{"formula": "HfPtPdCu", "sg": "#119", "case": "neutral copper-on-platinum antisite, vs. pure elements, 32 atoms/cell", "xc": "r2SCAN meta-GGA", "E_form [eV]": 1.72}
{"formula": "Pt2S3", "sg": "#166", "case": "neutral missing platinum atom (3-fold site), 40-atom host supercell, Pt-rich regime", "xc": "DFT-LDA", "remark": "doubtful: it includes the strain energy of another functional's geometry", "E_form [eV]": 2.76}
{"formula": "Ag8CuIn3", "sg": "P3m1", "case": "neutral Ag vacancy (site 6 of 8), 48-atom cell, from the pure elements", "xc": "HSE06 hybrid DFT", "remark": "doubtful: it includes the strain energy of another functional's geometry", "E_form [eV]": 0.73}
{"formula": "InPb2I5", "sg": "Fmmm", "case": "neutral I interstitial, 32-atom cell, from the pure elements", "xc": "SevenNet-0 (machine-learned potential)", "E_form [eV]": 0.55}
{"formula": "Cd4ZnTe5", "sg": "I-4m2", "case": "neutral Cd vacancy (site 2 of 2), 30-atom cell, from the pure elements", "xc": "MACE-MPA-0+D3(BJ) (machine-learned potential)", "E_form [eV]": 1.70}
{"formula": "Ti3Co4Cu", "sg": "#166", "case": "neutral missing cobalt atom (next to 6 Co, 1 Cu and 7 Ti), vs. pure elements, 32 atoms/cell", "xc": "mBEEF", "remark": "doubtful: it includes the strain energy of another functional's geometry", "E_form [eV]": 1.27}
{"formula": "ordered InP0.5Sb0.5", "sg": "#6", "case": "neutral antimony self-interstitial, vs. pure elements, 24 atoms/cell", "xc": "DFT (PBEsol)", "E_form [eV]": 2.26}
{"formula": "Ti2NbSn", "sg": "#40", "case": "neutral tin-on-titanium antisite (site 2 of 2), vs. pure elements, 32 atoms/cell", "xc": "SevenNet-l3i5 (machine-learned potential)", "E_form [eV]": 0.82}
{"formula": "TiNiAl2", "sg": "#156", "case": "neutral oxygen in an interstitial position, vs. pure elements, 36 atoms/cell", "xc": "HSE06 hybrid DFT", "remark": "doubtful: it includes the strain energy of another functional's geometry", "E_form [eV]": -2.95}
{"formula": "Ti6VSb2", "sg": "P-62m", "case": "neutral V-on-Sb antisite, 27-atom cell, from the pure elements", "xc": "r²SCAN+SOC", "remark": "doubtful: it includes the strain energy of another functional's geometry", "E_form [eV]": 2.63}
{"formula": "ordered AgSn0.5Si0.5Te2", "sg": "#42", "case": "neutral silver self-interstitial, vs. pure elements, 32 atoms/cell", "xc": "DFT-LDA", "remark": "doubtful: it includes the strain energy of another functional's geometry", "E_form [eV]": 0.77}
{"formula": "Rb7Au5O2", "sg": "#71", "case": "neutral missing oxygen atom, vs. pure elements, 28 atoms/cell", "xc": "DFT-LDA", "remark": "doubtful: it includes the strain energy of another functional's geometry", "E_form [eV]": 3.75}
{"formula": "Ca6TiO8", "sg": "Fm-3m", "case": "neutral Cu interstitial, 30-atom cell, from the pure elements", "xc": "MACE-MPA-0 (machine-learned potential)", "E_form [eV]": 2.04}
{"formula": "CdZn5S3Se3", "sg": "#8", "case": "neutral missing selenium atom (site 2 of 3), vs. pure elements, 36 atoms/cell", "xc": "vdW-DF-cx", "remark": "doubtful: it includes the strain energy of another functional's geometry", "E_form [eV]": 3.64}
{"formula": "Ti3B2", "sg": "#127", "case": "neutral carbon in an interstitial position, 30-atom host supercell, B-rich regime", "xc": "AM05", "remark": "doubtful: it includes the strain energy of another functional's geometry", "E_form [eV]": -0.25}
{"formula": "TiCoNi2Al4", "sg": "#123", "case": "neutral missing aluminum atom, vs. pure elements, 32 atoms/cell", "xc": "r2SCAN meta-GGA", "E_form [eV]": 2.21}
{"formula": "Ga4NP2As", "sg": "#25", "case": "neutral missing arsenic atom, vs. pure elements, 32 atoms/cell", "xc": "AM05", "remark": "doubtful: it includes the strain energy of another functional's geometry", "E_form [eV]": 2.10}
{"formula": "Ni6In2BiSb", "sg": "#187", "case": "neutral antimony-on-indium antisite, vs. pure elements, 30 atoms/cell", "xc": "DFT (PBEsol)", "E_form [eV]": -0.36}
{"formula": "Ca2PdAl3", "sg": "#166", "case": "neutral missing aluminum atom, vs. pure elements, 24 atoms/cell", "xc": "HSE06 hybrid DFT", "remark": "doubtful: it includes the strain energy of another functional's geometry", "E_form [eV]": 1.48}
{"formula": "TiMo3S4Se4", "sg": "P3m1", "case": "neutral S vacancy (site 1 of 4), 36-atom cell, from the pure elements", "xc": "rVV10", "E_form [eV]": 3.26}
{"formula": "Fe8Zn", "sg": "#139", "case": "neutral missing iron atom (14-fold site), 27-atom host supercell, Zn-rich regime", "xc": "r2SCAN meta-GGA", "E_form [eV]": 1.74}
{"formula": "Ba6Pt2Au", "sg": "#162", "case": "neutral gold-on-platinum antisite, vs. pure elements, 27 atoms/cell", "xc": "SG4", "remark": "doubtful: it includes the strain energy of another functional's geometry", "E_form [eV]": 0.34}
{"formula": "Ta2Te3", "case": "neutral missing tantalum atom (11-fold site) in a sheet, 30-atom host supercell, Ta-rich regime", "xc": "r2SCAN meta-GGA", "E_form [eV]": 1.36}
{"formula": "Ti2NbAl9", "sg": "#139", "case": "neutral aluminum-on-niobium antisite, vs. pure elements, 48 atoms/cell", "xc": "r2SCAN meta-GGA", "E_form [eV]": 2.57}